DFT results

amorphous Si3N4 with 4.3 NH2 and 4.3 NH per nm², tris(acetylacetonato)ruthenium adsorbed, 2.33 nm² cell | r2SCAN+rVV10 (remark: one patch of a glass that a learned potential made; the slab has a lower form) | d_min(O_molecule–H_surface) 2.14 Å | total Bader charge of the adsorbed molecule -0.03 e
amorphous SiO2 surface bearing 4.1 OH groups per nm², hexafluoroacetylacetone (enol) adsorbed, 1.45 nm² cell | r2SCAN+rVV10 (remark: one patch of a glass that a learned potential made; the slab has a lower form) | d_min(O_molecule–H_surface) 1.84 Å | total Bader charge of the adsorbed molecule 0.00 e